Formula; Space group; System; Theory; Remark; Result
Ca3LaPb8; P-4m2, No. 115; -; optB88-vdW; -; average volume per atom 34.8 Å³/atom
rock-salt SrTe; Fm-3m; +1% uniaxial strain along [111]; PBE; -; low-frequency dielectric constant 12.0
Pb2HfTiO6; P4/mmm, No. 123; -; LDA; doubtful; electron effective mass 0.73 m_e
3R-MoSSe; R3m, No. 160; -2% biaxial strain in the (0001) plane; SevenNet-0+D3(BJ) (machine-learned potential); -; "energy difference ΔE with respect to the unstrained lattice 10.90 meV/atom; mean in-plane stress (negative in compression) -4.892 GPa"